First-principles data

Compound & Space group & System & Theory & Remark & Result \\
\hline
BaIn2Te4 & P4/nbm & - & DD-r2SCANH & - & calculated widest gap in the density of states around E$_{F}$ 1.892 eV; calculated gap between the highest occupied and lowest unoccupied levels 1.892 eV \\
wolframite-type ScNbO$_{4}$ & P2/c & gadolinium incorporated on the scandium sublattice, 1/4 substitution & MACE-MPA-0 (machine-learned potential) & - & substitutional energy 0.05 eV \\
AuAg$_{5}$Zn$_{6}$ & Cmmm & - & r2SCAN+D3(BJ) & doubtful: it includes the strain energy of another functional's geometry & E$_{form}$ -0.07 eV/atom \\
La$_{4}$YSn$_{3}$(101) slab & I4/mcm & 8.3 Å thick & r2SCAN meta-GGA & - & γ$_{surf}$ 0.89 J/m2 \\
rock-salt PbTe & Fm-3m & Nb substituting for Pb, 1 in 16 & DFT-LDA & doubtful: it includes the strain energy of another functional's geometry & substitutional energy 2.55 eV \\
LiMgCl2Br & P21/m & (100) surface, 12.5 Å film & HSE06 hybrid DFT & - & electron affinity χ 2.15 eV \\
ordered In$_{0.4}$Ga$_{0.2}$Al$_{0.4}$Sb(100) slab & I-4m2 & 8.9 Å thick & PBEsol+D3 & - & electron affinity χ 3.86 eV \\
InGa5Al2N8 & Cm & P substituting for N (site 1 of 8), 1 in 16 & r2SCAN meta-GGA & - & unit-cell parameter a 21.82 Å; cell parameter along the b axis 3.245 Å; lattice parameter c 5.657 Å; mean distance between the dopant and its 4 nearest neighbours 2.229 Å; relative change in volume per atom 4.121 % \\
BaMgAsF(100) slab & P4/nmm & 8.7 Å thick & r2SCAN meta-GGA & - & electron affinity χ 2.13 eV \\
Sc$_{2}$SbS & R3m & - & r2SCAN meta-GGA & - & unit-cell parameter a 3.821 Å; lattice parameter c 20.30 Å \\
orthorhombic PdSi & - & germanium incorporated on the palladium sublattice, 1/16 substitution & r2SCAN+SOC & doubtful: it includes the strain energy of another functional's geometry & substitutional energy 3.28 eV \\
BiSb$_{3}$S$_{3}$Te$_{3}$ & Pm & 2D form, 2-layer slab & revTPSS & - & calculated minimum direct band gap 0.583 eV \\
pyrite-type PdN2 & Pa-3 & neutral Li interstitial, 48-atom cell, Pd-rich & r2SCAN+D3(BJ)-ATM & doubtful: it includes the strain energy of another functional's geometry & ΔE$_{f}$ -0.12 eV \\
ScTiO & P4/nmm & neutral O vacancy, 24-atom cell & r2SCAN meta-GGA & - & mean outward NN displacement Δr around the defect 0.012 Å; max. displacement of host atoms 0.037 Å \\
Mo3MnGa2C2 & P3m1 & (11-20) surface, 4.5 Å film & HSE06 hybrid DFT & - & calculated bandgap energy 0.00 eV \\
ordered Cd$_{0.625}$Hg$_{0.375}$Te & P-4 & sulfur incorporated on the tellurium sublattice (next to 2 Cd and 2 Hg), 12.5% S substitution & SCAN & - & calculated widest gap in the density of states around E$_{F}$ 0.207 eV; calculated gap between the highest occupied and lowest unoccupied levels 0.207 eV \\